crystal, space group, theory, calculated lowest direct bandgap [eV]
TlSbF4, #5, HISS, 5.891